DFT results

According to r²SCAN+rVV10, monoclinic Ta2K3S11 in C2/c has an electron effective mass of 5.90 m_e.
At the r²SCAN level, rhombohedral PaCmO4 in R-3m shows an electron effective mass of 4.20 m_e.
According to r²SCAN+rVV10, triclinic CuClF2 in P-1 has an electron effective mass of 15.00 m_e.
According to r²SCAN+rVV10, orthorhombic CuHoBaTe3 in Cmcm has an electron effective mass of 0.48 m_e.
At the r²SCAN+U level, tetragonal CoYSr2O6 in I4/mmm shows an electron effective mass of 23.00 m_e.
According to r²SCAN, orthorhombic ReBa3O5Cl2 in Cmcm has an electron effective mass of 13.00 m_e.
According to r²SCAN, tetragonal Sc2La2BaO7 in P42/mnm has an electron effective mass of 0.94 m_e.
At the r²SCAN level, NaSbTeO6 in P-31c shows an electron effective mass of 0.46 m_e.
At the r²SCAN level, Rb3KF4 in Pm-3m shows an electron effective mass of 0.50 m_e.
According to r²SCAN+rVV10, LaAuTeS in Pbcm has an electron effective mass of 0.58 m_e.
At the r²SCAN level, monoclinic Cr11K3S18 in C2/m shows an electron effective mass of 4.20 m_e.
At the r²SCAN+rVV10 level, C11H9Cl2N3O5 in P-1 shows an electron effective mass of 28.00 m_e.